Ag₄SeF (P2₁/m) by r2SCAN => DOS at the Fermi level 0.25 per eV per atom
Mg₅Zn₄ (C2/m) by r2SCAN => DOS at the Fermi level 0.33 per eV per atom
RuTa₄S₈ (P6₃/mmc) by r2SCAN => DOS at the Fermi level 0.20 per eV per atom
Sr₂RhCu₃Ge₄ (P4̄m2) by r2SCAN => DOS at the Fermi level 0.47 per eV per atom
HfNi₂Si₃ (I4/mmm) by r2SCAN => DOS at the Fermi level 0.30 per eV per atom
Sr₂PdZn₂P₃ (P6₃/mmc) by r2SCAN => DOS at the Fermi level 0.14 per eV per atom
Ag₃TiF₈ (C222) by r2SCAN => DOS at the Fermi level 0.40 per eV per atom
YNiSn₄ (Cmmm) by r2SCAN => DOS at the Fermi level 0.37 per eV per atom
Y₂Re₃Si₅ (P4/mnc) by r2SCAN => DOS at the Fermi level 0.35 per eV per atom
La₂Ir₃AgAs₄ (P4̄m2) by r2SCAN => DOS at the Fermi level 0.46 per eV per atom
Ag₄Zn₇Ga (P3̄m1) by r2SCAN => DOS at the Fermi level 0.27 per eV per atom
Mo₃MnB₄ (Pm) by r2SCAN => DOS at the Fermi level 0.35 per eV per atom
ScVFe₄ (F4̄3m) by r2SCAN => DOS at the Fermi level 0.71 per eV per atom
EuMn2O8 (P-3m1) by r²SCAN+rVV10 => DOS at the Fermi level 0.43 per eV per atom
Zr₂V₃Si₄ (P2₁/c) by r2SCAN => DOS at the Fermi level 0.47 per eV per atom
Sc3AuSi3 (Pnma) by r2SCAN => DOS at the Fermi level 0.29 per eV per atom
KMn₅Se₈ (C2/m) by r2SCAN => DOS at the Fermi level 0.43 per eV per atom
La₄IrS₃ (Cmmm) by r²SCAN+rVV10 => DOS at the Fermi level 0.66 per eV per atom
La₂Pd₄Zn₃Sn (P4̄m2) by r2SCAN => DOS at the Fermi level 0.57 per eV per atom
Sc₆MnRu₅ (Immm) by r2SCAN => DOS at the Fermi level 0.61 per eV per atom
Y4SnN3 (P63/mmc) by r2SCAN => DOS at the Fermi level 0.16 per eV per atom
Sc₂MgZr (P4mm) by r2SCAN => DOS at the Fermi level 0.53 per eV per atom
Sc₂Pt₃Al₉ (C2/c) by r2SCAN => DOS at the Fermi level 0.26 per eV per atom
FrAmS₂ (R3̄m) by r²SCAN+rVV10 => DOS at the Fermi level 0.58 per eV per atom
Sr₂MgPt₄Sn₃ (P4̄m2) by r2SCAN => DOS at the Fermi level 0.51 per eV per atom
Hf₂ZrBi (P4/mmm) by r2SCAN => DOS at the Fermi level 0.96 per eV per atom
La₃AuAl₃Sn₂ (P6̄2m) by r2SCAN => DOS at the Fermi level 0.48 per eV per atom
Y₄Ir₂Cu (R3̄m) by r2SCAN => DOS at the Fermi level 0.67 per eV per atom
Nb₃W₅ (Im3̄m) by r2SCAN => DOS at the Fermi level 0.44 per eV per atom
Y₂ScZr (Amm2) by r2SCAN => DOS at the Fermi level 1.07 per eV per atom
Ca2RuCu3Ga4 (P-4m2) by r2SCAN => DOS at the Fermi level 0.37 per eV per atom
Sc₂RuP (Amm2) by r2SCAN => DOS at the Fermi level 0.55 per eV per atom